{"compound": "Al2C2CrHf3", "space_group": "P3m1, #156", "system": "substitutional silicon on the carbon site (next to 3 Cr and 3 Hf), site fraction 1/8", "method": "r2SCAN", "DOS spin polarization near E_F [%]": 9.96}
{"compound": "AuPt2Sr6(10-11) slab", "space_group": "P-31m, #162", "system": "9.5-Å-thick slab", "method": "r2SCAN", "surface energy [J m-2]": 0.53}
{"compound": "Mg2SiO4", "space_group": "P-3m1", "system": "Nb substituting for Mg (site 2 of 2), 1 in 12", "method": "HSE06", "lattice constant a [Å]": 5.974, "unit-cell parameter c [Å]": 4.818, "avg. dopant–NN distance (6 neighbors) [Å]": 2.223, "volumetric strain based on volume per atom [%]": 2.146}
{"compound": "Pb5RuSn3", "space_group": "Amm2, #38", "method": "r2SCAN+SOC", "remark": "doubtful: the cell and its end members may not have kept one structure", "alloy formation enthalpy from the P-62m parent compounds RuSn8 and RuPb8 [meV per atom]": 22.87}
{"compound": "Nb4Pt3Rh", "space_group": "P4/mmm, #123", "method": "rev-vdW-DF2", "calculated energy gap [eV]": 0.00}
{"compound": "RbKAg2Te2", "space_group": "P-3m1", "system": "(11-20) surface, 9.5 Å film", "method": "SG4", "remark": "doubtful: it includes the strain energy of another functional's geometry", "surface energy [J m-2]": 0.32}
{"compound": "BiLa2S", "space_group": "R-3m, #166", "system": "substitutional selenium on the sulfur site, 25% Se doping", "method": "HISS", "N(E) within ~0.4 eV of E_F [states/eV per atom]": 0.361}
{"compound": "AlCuSTe", "space_group": "I212121, #24", "system": "substitutional cadmium on the aluminum site, site fraction 1/8", "method": "LDA", "remark": "doubtful: it includes the strain energy of another functional's geometry", "energy of substitution [eV]": 1.12}
{"compound": "BrClCs2F12", "space_group": "R-3, #148", "method": "AM05", "calculated energy gap [eV]": 3.65}
{"compound": "CrFeNi14", "space_group": "P4/mmm, #123", "system": "substitutional palladium on the nickel site (site 1 of 5), site fraction 1/28", "method": "r2SCAN", "energy of substitution [eV]": 0.23}
{"compound": "GaIn2N5Sc2(010) slab", "space_group": "Immm, #71", "system": "4.6-Å-thick slab", "method": "optB88-vdW", "EA [eV]": 3.67}
{"compound": "Fe3Pt(0001) slab", "space_group": "R-3m, #166", "system": "3.4-Å-thick slab", "method": "HSE06", "electron work function [eV]": 4.16}
{"compound": "La2Mg6Si3", "space_group": "P31m, #157", "system": "neutral magnesium vacancy (7-fold site), 66 atoms per supercell, pure elements as reference", "method": "HSE06", "remark": "doubtful: it includes the strain energy of another functional's geometry", "E_f [eV]": 1.63}
{"compound": "NbV3Se8", "space_group": "Imm2", "method": "HSE06+D3(BJ)", "maximum atom-resolved spin moment [Bohr magnetons]": 1.667}
{"compound": "RhRuTiZn(110) slab", "space_group": "P4mm, #99", "system": "8.6-Å-thick slab", "method": "r2SCAN", "electron work function [eV]": 4.62}
{"compound": "Fe4Ni7Pd", "space_group": "P-1, #2", "system": "neutral antisite nickel on the iron sublattice (next to 3 Fe, 8 Ni and 1 Pd), 24-site supercell", "method": "r2SCAN", "N(E) within ~0.4 eV of E_F [states/eV per atom]": 0.791, "DOS spin polarization near E_F [%]": -64.94, "total spin magnetic moment of the cell [Bohr magnetons]": 32.48, "maximum atom-resolved spin moment [Bohr magnetons]": 3.145}
{"compound": "Mg3Zr4", "space_group": "P63/m", "system": "(0001) surface, 5.0 Å film", "method": "rev-vdW-DF2", "electron work function [eV]": 3.92}
{"compound": "BaAu2InSn", "space_group": "P4/nmm", "system": "(110) surface, 9.8 Å film", "method": "r2SCAN", "electron work function [eV]": 3.70}
{"compound": "half-Heusler TiIrAs", "space_group": "F-43m", "system": "(110) surface, 10.4 Å film", "method": "PBEsol", "electron work function [eV]": 4.24}
{"compound": "NSc6Sn2", "space_group": "Fm-3m, #225", "system": "neutral scandium self-interstitial, 36-site supercell", "method": "r2SCAN+SOC", "N(E) within ~0.4 eV of E_F [states/eV per atom]": 0.961}
{"compound": "CoMo3", "space_group": "Pm-3n, #223", "method": "PBEsol+DMFT", "largest screened d-shell local moment in the paramagnetic phase [Bohr magnetons]": 0.483, "largest instantaneous d-electron local moment [Bohr magnetons]": 1.760}
{"compound": "AgAuK2SSe", "space_group": "Cm, #8", "method": "HISS", "calculated energy gap [eV]": 1.65}
{"compound": "HfPdTi", "space_group": "Pnma, #62", "method": "PBEsol", "N(E) within ~0.4 eV of E_F [states/eV per atom]": 1.179}
{"compound": "BaO5SrY2", "space_group": "Cm, #8", "method": "MACE-MPA-0 (machine-learned potential)", "average volume per atom [Å³ per atom]": 17.3}
{"compound": "FeO3Sr2(001) slab", "space_group": "Immm, #71", "system": "12.4-Å-thick slab", "method": "r2SCAN", "valence band maximum below the vacuum level [eV]": 1.36}
{"compound": "Ni2SnY2", "space_group": "P2/m, #10", "method": "r2SCAN", "lattice constant a [Å]": 3.907, "b [Å]": 3.732, "unit-cell parameter c [Å]": 7.200, "density [g/cm3]": 6.800, "avg. NN distance r_NN [Å]": 2.653, "average distance between Ni and its 9 nearest neighbours [Å]": 2.761}
{"compound": "N4NbO4Ta3", "space_group": "Cm, #8", "method": "mBJ", "remark": "doubtful", "harmonic mean of the directional hole effective masses [mₑ]": 1.500}
{"compound": "FeBi2HfO6", "space_group": "P21/c", "system": "(010) surface, 12.0 Å film", "method": "AM05", "maximum atom-resolved spin moment [Bohr magnetons]": 3.546}
{"compound": "Hf2SeTe5Zr", "space_group": "P3m1, #156", "system": "substitutional niobium on the hafnium site (next to 6 Te), site fraction 1/8", "method": "r2SCAN+rVV10", "N(E) within ~0.4 eV of E_F [states/eV per atom]": 0.259}
{"compound": "dimolybdenum carbide(10-10) slab", "space_group": "P-31m, #162", "system": "18.0-Å-thick slab", "method": "PET-OMAD-S (machine-learned potential)", "surface energy [J m-2]": 3.34}
{"compound": "HfZrSe3Te", "space_group": "C2/m", "system": "sheet, 2 layers", "method": "r2SCAN-L", "valence band maximum below the vacuum level [eV]": 5.28}
{"compound": "Ru4Ti5Zn(110) slab", "space_group": "P4/mmm, #123", "system": "8.6-Å-thick slab", "method": "HISS", "N(E) within ~0.2 eV of E_F [states/eV per atom]": 0.442}